Computed values

gas-phase oxidative addition MoCp2 + H2O → MoHCp2(OH) by PBE0-D3(BJ)//ωB97X-D3(BJ) (remark: the same calculation in ωB97M-V missed its lab check on activation energies) → enthalpic barrier at 298 K from infinitely separated reactants along the triplet reaction path 142.3 kJ/mol
the gas-phase silylation SiCl4 + Si2H6 → SiH3SiCl3 + SiH3Cl by r2SCAN-D4//ωB97X-D3(BJ) (remark: not checked against measurements) → activation enthalpy ΔH‡ at 298 K for the singlet pathway from isolated reactants 249.4 kJ/mol
reaction of TaF5 with HCOOH to form Ta(HCOO)F4 and HF in the gas phase by PBE0-D3(BJ)//ωB97X-D3(BJ) (remark: the same calculation in ωB97M-V missed its lab check on activation energies; the saddle lies below the separated products) → activation enthalpy ΔH‡ at 298 K for the singlet pathway from isolated reactants -6.3 kJ/mol
the gas-phase reaction TaCl4(NEt2) → TaHCl4 + EtN=CHMe by PBE0-D3(BJ) (remark: not checked against measurements; the saddle lies below the separated products) → ΔH^‡(298 K), single step 180.5 kJ/mol, one-step entropy change on activation at 298 K and 1 bar -6 J/(mol K)
the gas-phase protolysis SiH2Cl2 + HCOOH → SiH2ClOCHO + HCl by CCSD(T)//ωB97X-D3(BJ) (remark: the same calculation in ωB97M-V missed its lab check on activation energies) → activation enthalpy ΔH‡ at 298 K for the singlet pathway from isolated reactants 68.0 kJ/mol
reaction of InF3 with HCOOH to form In(HCOO)F2 and HF in the gas phase by ωB97M-V//ωB97X-D3(BJ) (remark: this method missed its lab check on activation energies; the saddle lies below the separated products) → activation enthalpy ΔH‡ at 298 K for the singlet pathway from isolated reactants -93.2 kJ/mol
gas-phase reaction La(OEt)3 + NH3 → La(NH2)(OEt)2 + EtOH by ωB97M(2)//PBE0-D3(BJ) (remark: not checked against measurements; the saddle lies below the separated products; the reactants first form a complex; the barrier from the reactants' complex may be much higher) → Δ‡H (one step, 298 K, from separated reactants) -5.1 kJ/mol
gas-phase reaction MoF6 + H2 → MoHF5 + HF by r2SCAN-D4//PBE0-D3(BJ) (remark: not checked against measurements) → Δ‡H (one step, 298 K, from separated reactants) 159.3 kJ/mol
the gas-phase reaction WCl6 + H2O → WCl5(OH) + HCl by PBE0-D3(BJ) (remark: not checked against measurements; the barrier from the reactants' complex may be much higher) → Δ‡H (one step, 298 K, from separated reactants) 84.3 kJ/mol, activation entropy ΔS‡ at 298 K and 1 bar, elementary step, referenced to the isolated reactants -127 J/(mol K)
gas-phase reaction AsH2(OEt) → AsH2(OH) + C2H4 by PBE0-D3(BJ) (remark: not checked against measurements) → ΔH^‡(298 K), single step 255.1 kJ/mol, one-step entropy change on activation at 298 K and 1 bar 16 J/(mol K)
the gas-phase reaction MoOCl4 + cyclo[OSiH2OSiH2OSiH2OSiH2] → MoO(OSiH2OSiH2OSiH2OSiH2Cl)Cl3, second reactant: a molecular model of a siloxane ring of four Si; surface modeled: silica by r2SCAN-D4//ωB97X-D3(BJ) (remark: not checked against measurements) → activation enthalpy ΔH‡ at 298 K for the singlet pathway from isolated reactants 62.4 kJ/mol
gas-phase reaction VCl4 + H2O → VCl3(OH) + HCl by r2SCAN-D4//PBE0-D3(BJ) (remark: not checked against measurements; the barrier from the reactants' complex may be much higher) → Δ‡H (one step, 298 K, from separated reactants) 27.5 kJ/mol